Computed values

r²SCAN gives a Zn atom (bonded to 4 O; to 3 O without the defect; 2.43 Å from the defect) at interstitial H (charge +1; as a hydroxyl; nearest metals Zn at 2.4 Å, In at 2.5 Å, Zn at 2.6 Å, Ga at 3.3 Å and Ga at 3.7 Å) in low-density amorphous InGaZnO₄ (4.75 g/cm³) (remark: such values missed their lab check; a learned potential made the glass; the sign means little, as η is near 1) an electric quadrupole interaction constant C_Q(⁶⁷Zn) of -24.2 MHz and a quadrupole asymmetry parameter η of 0.91.